First-principles data

Task: estimate the hybrid DFT (HSE06) result for Fe₃Ir₂PdNi₆ in Pmm2 ((001)-plane biaxial strain: -1.2%).
Answer: computed energy gap 0.0 eV